## bare W(110), C atom (bonded to 3 H and Al) of intact adsorbed AlMe2(OiPr), coverage 0.88 per nm²
PBEsol ΔSCF on r2SCAN+rVV10 geometries results
remark: its lab check passed, but had no case like this; at best metastable, as a reacted form is lower
C 1s core-level binding energy (CLBE, Fermi-level reference, aligned to one measured peak): 283.46 eV

## Hf<sub>0.5</sub>Zr<sub>0.5</sub>O<sub>2</sub>:(Mg,W) in the polar Pca2₁ phase, on 6.25% and 6.25% of cation sites respectively, 0 GPa, Hf<sub>14</sub>Zr<sub>14</sub>Mg<sub>2</sub>W<sub>2</sub>O<sub>64</sub> quasirandom supercell, single configuration
GGA-PBEsol results
remark: not checked against measurements
Hill-averaged bulk modulus: 195 GPa
modulus of rigidity (Hill average): 100 GPa

## a 5-atom Al cluster on bare RuAl(110), lowest form found, unreacted with the surface
GGA-PBEsol results
remark: the same calculation in r2SCAN+rVV10 missed its lab check; a larger cell may hold a lower, longer shape
E<sub>b</sub>/n relative to isolated adatoms (positive = attractive): -0.03 eV
binding energy of one atom to the rest of the adsorbed cluster, relative to an isolated adatom (positive if bound): 0.09 eV
energy per metal atom referenced to the bulk phase of the metal: -0.74 eV
energy released per atom on forming the adsorbed cluster from free gas-phase atoms (positive if exothermic): 4.55 eV
energy cost of dividing into two surface-bound clusters with 3 and 2 atoms: -0.21 eV

## SiH<sub>3</sub>Cl* dissociation to SiH<sub>3</sub>* and Cl* on N(CH<sub>3</sub>)<sub>2</sub>-precovered (3.7 nm⁻²), Si-terminated C54-TiSi<sub>2</sub>(111), supercell area of 1.36 nm²
harmonic transition-state theory on rev-vdW-DF2 results
remark: this method missed its lab check on clean surfaces' barriers; the layer rearranges into a higher form than its reference, and a lower one may exist
log10 of the reverse rate coefficient in s⁻¹ per surface site at 300 °C, for unit coverages of the reacting species: 4.2
log10 of the reactive sticking probability at 300 °C, assuming no blocking by the layer: -8.2

## MgCl<sub>2</sub> on ZrS<sub>2</sub> (antiparallel heterobilayer, AbC BaC stacking), sites labeled bottom to top, uppercase for anions and lowercase for cations, strained to the same lattice parameter
HSE06 on r2SCAN+rVV10 geometries results
remark: not checked against measurements
zone-center VBM energy with the top-side vacuum level set to zero: -7.011 eV
layer 1 contribution to the VBM (layers counted from the bottom): 100 %
layer 2 contribution to the VBM (layers counted from the bottom): 0.00 %
vacuum-aligned CBM at M (top-side vacuum reference): -5.073 eV
CBM weight on layer 1 from the bottom: 100 %
CBM weight on layer 2 from the bottom: 0.00 %

## monoclinic zirconia (P2<sub>1</sub>/c, #14), niobium–vacancy complex (Nb<sub>Zr</sub>–Va<sub>O</sub>), charge -1, spin 1, on the O site with 4 Zr at a mean 2.21 Å, about C1 symmetry, nucleus: Zr with 6 O at 2.08 to 2.20 Å, 3.31 Å from the atom with the most spin
r2SCAN on HSE06 geometries results
net spin within the atom's Voronoi cell: 0.057 electrons

## bare β-Si<sub>3</sub>N<sub>4</sub> (10-10) surface, O atom (bonded to H and C, and to Si of the surface) of intact adsorbed MeOH, surface concentration Γ = 0.76 nm⁻²
HSE06 ΔSCF on r2SCAN+rVV10 geometries results
remark: not checked against measurements
O 1s core-level shift relative to O bonded to H and C in gas-phase methanol: 3.14 eV

## amorphous InGaZnO4, O atom (of those within 4 Å) whose 1s level changes most at interstitial H (charge -1)
HSE06 ΔSCF on r2SCAN geometries results
remark: not checked against measurements; a learned potential made the glass; some sites aren't minima in HSE06; some sites include a lasting rearrangement of the glass; most sites probably have a lower form
O 1s binding energy shift scatter (1σ, 66 sites): 0.46 eV